DFT results

1. Ga$_{2}$Ca$_{2}$O$_{5}$ (space group Ima2): DFT-r2SCAN rms displacement along one axis at 298 K (Ca) 0.082 Å, rms displacement along one axis at 298 K (Ga) 0.069 Å, rms displacement along one axis at 298 K (O) 0.084 Å
2. weberite-type NbLa$_{3}$O$_{7}$ (space group Pnma): DFT-r2SCAN rms displacement along one axis at 298 K (La) 0.080 Å, rms displacement along one axis at 298 K (Nb) 0.069 Å, rms displacement along one axis at 298 K (O) 0.108 Å
3. MoTeS (space group R3m): r2SCAN+rVV10 rms displacement along one axis at 298 K (Mo) 0.071 Å, rms displacement along one axis at 298 K (Te) 0.078 Å, rms displacement along one axis at 298 K (S) 0.080 Å
4. RbCrSe2 (space group R3m): DFT-r2SCAN rms displacement along one axis at 298 K (Rb) 0.124 Å, rms displacement along one axis at 298 K (Cr) 0.083 Å, rms displacement along one axis at 298 K (Se) 0.089 Å
5. Heusler InPd$_{2}$Lu: DFT-r2SCAN rms displacement along one axis at 298 K (Lu) 0.088 Å, rms displacement along one axis at 298 K (Pd) 0.112 Å, rms displacement along one axis at 298 K (In) 0.087 Å
6. ScInO3 (space group R-3): DFT-r2SCAN rms displacement along one axis at 298 K (Sc) 0.065 Å, rms displacement along one axis at 298 K (In) 0.063 Å, rms displacement along one axis at 298 K (O) 0.074 Å
7. GaFe$_{2}$AgTe$_{4}$ (space group I-42m): r2SCAN+rVV10 rms displacement along one axis at 298 K (Ag) 0.159 Å, rms displacement along one axis at 298 K (Fe) 0.129 Å, rms displacement along one axis at 298 K (Ga) 0.125 Å, rms displacement along one axis at 298 K (Te) 0.123 Å
8. GaPdY (space group Pnma): DFT-r2SCAN rms displacement along one axis at 298 K (Y) 0.094 Å, rms displacement along one axis at 298 K (Pd) 0.096 Å, rms displacement along one axis at 298 K (Ga) 0.097 Å
9. HfNiCl$_{6}$ (space group P-31c): r2SCAN+U+rVV10 rms displacement along one axis at 298 K (Ni) 0.127 Å, rms displacement along one axis at 298 K (Hf) 0.121 Å, rms displacement along one axis at 298 K (Cl) 0.138 Å
10. Ca$_{2}$O$_{2}$F$_{2}$ (space group C2/m): DFT-r2SCAN rms displacement along one axis at 298 K (Ca) 0.079 Å, rms displacement along one axis at 298 K (O) 0.090 Å, rms displacement along one axis at 298 K (F) 0.093 Å
11. ZnMg$_{2}$As$_{2}$ (space group P3m1): DFT-r2SCAN rms displacement along one axis at 298 K (Mg) 0.117 Å, rms displacement along one axis at 298 K (Zn) 0.112 Å, rms displacement along one axis at 298 K (As) 0.094 Å
12. IrMnZnO$_{6}$ (space group P-31c): r2SCAN+U rms displacement along one axis at 298 K (Zn) 0.081 Å, rms displacement along one axis at 298 K (Mn) 0.060 Å, rms displacement along one axis at 298 K (Ir) 0.055 Å, rms displacement along one axis at 298 K (O) 0.073 Å